Cu8Ga in I4/mmm, +2% uniaxial strain along [001]
functional: r²SCAN
average transverse strain: -0.834 %

Al₂CIrNi₄Ru in P4/mmm, no. 123, +3.6% uniaxial deformation along [110]
functional: r²SCAN
average transverse strain: -1.323 %

MoTa₅W₄ in P4/mmm, no. 123, -3% uniaxial deformation along [110]
functional: r²SCAN
average transverse strain: 1.143 %

SSbSc in P4/nmm, no. 129, +1.5% uniaxial deformation along [001]
functional: r²SCAN
average transverse strain: -0.209 %

In6P3AsSb2 in P3m1, +1% uniaxial strain along [0001]
functional: r²SCAN
average transverse strain: -0.226 %

Cd₃Mg₃S₂Se₄ in P3m1, no. 156, -3% uniaxial deformation along [11-20]
functional: HSE06
average transverse strain: 1.005 %

Ge₄N₈PbSi in I-4, no. 82, +1.6% uniaxial deformation along [001]
functional: HSE06
average transverse strain: -0.584 %

Fe₉Hf₂Sc in R-3m, no. 166, -3% uniaxial deformation along [0001]
functional: PBEsol
average transverse strain: 0.926 %

Hg₃S₄Se₂Zn₃ in P3m1, no. 156, -1.5% uniaxial deformation along [11-20]
functional: HSE06
average transverse strain: 0.474 %

ilmenite O₃SnZn, +1% uniaxial deformation along [0001]
functional: r²SCAN
average transverse strain: -0.225 %

Au₂Nb₃ in I4/mmm, no. 139, -3% uniaxial deformation along [001]
functional: r²SCAN
average transverse strain: 1.030 %

WNiP in P-62m, -1.2% uniaxial strain along [0001]
functional: r²SCAN
average transverse strain: 0.405 %

Pd3Ni3GeSi5 in P4mm, -2.4% uniaxial strain along [110]
functional: r²SCAN
average transverse strain: 0.538 %

NbO₅V in P4/nmm, no. 129, -1% uniaxial deformation along [001]
functional: r²SCAN
average transverse strain: 0.192 %

MnPd in P4/mmm, no. 123, -0.75% uniaxial deformation along [001]
functional: PBEsol
average transverse strain: 0.326 %

FeGa₅U in P4/mmm, no. 123, +2% uniaxial deformation along [110]
functional: PBEsol
average transverse strain: -0.490 %

BiSbW in I4/mmm, no. 139, +1.6% uniaxial deformation along [001]
functional: r2SCAN+rVV10
average transverse strain: -0.170 %

LiO₆Pb₂Ti in R3, no. 146, +1.5% uniaxial deformation along [1-100]
functional: r²SCAN
average transverse strain: -0.447 %

wurtzite AsIn, +3% uniaxial deformation along [0001]
functional: r²SCAN
average transverse strain: -0.545 %

InSSc₂ in R-3m, no. 166, -3% uniaxial deformation along [1-100]
functional: r²SCAN
average transverse strain: 0.847 %

Al₂BaBi₂O₇ in R32, no. 155, -3% uniaxial deformation along [0001]
functional: HSE06
average transverse strain: 0.519 %

La₂Ni₃Sb₄Zn in P-4m2, no. 115, +0.5% uniaxial deformation along [110]
functional: PBEsol
average transverse strain: -0.183 %

AgCu in P4/mmm, no. 123, -1.5% uniaxial deformation along [110]
functional: r²SCAN
average transverse strain: 0.596 %

Ca4RuO6 in R-3c, -2.4% uniaxial strain along [0001]
functional: r²SCAN
average transverse strain: 0.715 %